DFT results

| Compound | Space group | System | Functional | Remark | Result |
|---|---|---|---|---|---|
| tetragonal LuNbO$_{4}$ | P4/nbm | - | DFT-r2SCAN | without LO-TO splitting | highest phonon wavenumber at q = 0 (without LO–TO splitting) 786 cm⁻¹ |
| ZrRuCu2 | P4/mmm | - | vdW-DF-cx | - | average DOS within approximately ±0.2 eV of the Fermi level 0.221 states/eV per atom; mean Fermi velocity ⟨v$_{F}$⟩ 4.105 10⁵ m/s |
| rhombohedral AlGa$_{3}$P$_{3}$Sb | R3m | - | DFT-PBEsol | - | Hill-averaged shear modulus G$_{H}$ 38.39 GPa; Young's modulus (Voigt–Reuss–Hill average) 97.78 GPa; single-crystal elastic constant C11 124.8 GPa; single-crystal elastic constant C12 48.76 GPa; single-crystal elastic constant C13 38.07 GPa; single-crystal elastic constant C33 149.2 GPa |
| hexagonal OSeTiZr | P$\bar{6}$m2 | - | MACE-MPA-0 (machine-learned potential) | - | single-crystal elastic constant C44 90.00 GPa; Voigt-Reuss-Hill Poisson ratio ν$_{VRH}$ 0.325; longitudinal sound velocity v$_{l}$ (polycrystalline) 6.095 km/s; transverse sound velocity v$_{t}$ of the polycrystalline aggregate 3.104 km/s; Debye temperature Θ$_{D}$ from the average sound velocity 420.4 K |
| tetragonal Ba$_{2}$CuZn | P4/mmm | - | DFT-PBEsol | without LO-TO splitting | highest phonon wavenumber at q = 0 (without LO–TO splitting) 106 cm⁻¹ |
| trigonal Ga$_{2}$Ni$_{2}$Sn | P$\bar{3}$m1 | - | CHGNet 0.3.0 (machine-learned potential) | without LO-TO splitting | highest phonon wavenumber at q = 0 (without LO–TO splitting) 190 cm⁻¹ |
| TaRh2 | Cmcm | -1.2% biaxial strain in the (010) plane | SevenNet-l3i5 (machine-learned potential) | - | lowest optical-branch frequency at the BZ center (negative for an imaginary mode) 44.46 cm⁻¹ |
| trigonal Au$_{2}$In$_{3}$ | P$\bar{3}$m1 | - | DFT-r2SCAN | - | cell volume per atom 23.2 Å^3/atom |
| trigonal C$_{3}$TaV$_{2}$W$_{3}$ | P3m1 | - | DFT-HSE06 | - | average DOS within approximately ±0.2 eV of the Fermi level 0.315 states/eV per atom |
| GeSiC | Imm2 | - | GFN1-xTB (tight binding) | - | cell volume per atom 15.4 Å^3/atom |
| tetragonal B$_{4}$GaP$_{4}$Sb | I$\bar{4}$ | - | DFT-HSE06 | - | theoretical bandgap energy 1.69 eV |
| trigonal AlGaN$_{3}$Sc | P3m1 | [1$\bar{1}$00] axis strained uniaxially by -1% | DFT-PBEsol | - | theoretical bandgap energy 1.24 eV |